Relaxed structures from a DFT study of the gas-phase abstraction Ga(C2H5)3 + Cl → Ga(CH3CH)(C2H5)2 + HCl

They can include metastable forms and fragments. Learned potentials proposed many of the starting structures.

The reactants' complex (6 C, 1 Cl, 1 Ga and 15 H atoms, doublet), relaxed in ωB97X-D3(BJ):
23
pbc="F F F"
Ga -0.566 -0.344 0.714
C -0.144 -2.157 0.069
H -1.03 -2.772 0.313
H -0.086 -2.143 -1.033
C 1.113 -2.781 0.68
H 1.073 -2.765 1.781
H 1.252 -3.828 0.364
H 2.024 -2.234 0.384
C -1.863 0.951 -0.005
H -1.676 1.936 0.452
H -2.852 0.632 0.37
C -1.879 1.037 -1.535
H -2.654 1.728 -1.907
H -2.071 0.055 -1.996
H -0.914 1.393 -1.935
C 1.483 0.766 -0.103
H 1.366 0.425 -1.139
H 2.081 0.123 0.553
C 1.367 2.215 0.22
H 0.6 2.716 -0.388
H 1.143 2.369 1.287
H 2.332 2.72 0.015
Cl -0.098 -0.042 2.838
